Simulation summary

| Compound | Symmetry | System | Functional | Remark | Result |
|---|---|---|---|---|---|
| MgCaF₄ | - | (001)-oriented film, around 8 Å in thickness, indices relative to the ordered structure's axes, outermost F exchanged for H | DFT (r2SCAN) | - | ionization energy 5.80 eV |
| Ni6CoPt | P-6m2 | - | r2SCAN+rVV10 | doubtful: it includes the strain energy of another functional's geometry | energy of mixing from Ni3Pt and Ni3Co in the P63/mmc structure 26.5 meV/atom |
| CdPb₂Se₃ | P-3m1 | V_Se (q = 0) (next to 6 Pb), pure-element reservoirs, 24-atom supercell | DFT (LDA) | doubtful: it includes the strain energy of another functional's geometry | defect formation energy 2.34 eV |
| scheelite-type VLuO₄ | - | Ge_O, 1 in every 16 substituted | B1WC | doubtful: differences from other cells or methods may come from unequal k-meshes, smearings or other settings | largest spin moment on one atom 1.764 μB |